Simulation summary

Q: What does optB86b-vdW give for Bi substituting for Zr in Al4Zr2C5 (R-3m) (1 in 6)?
A: The density of electronic states g(E) within roughly 0.4 eV on either side of the Fermi level is 0.224 states/eV per atom.